Computed values

formula & case & functional & largest local spin magnetic moment μ$_{spin}$ [μ_B] & enthalpy of mixing from the two-dimensional end members UO$_2$Br and UO$_2$Cl of the same structure type [meV per atom] \\
\hline
ordered UO$_2$Br$_{0.75}$Cl$_{0.25}$ & free-standing 2D crystal & PBEsol & 0.855 & 0.098 \\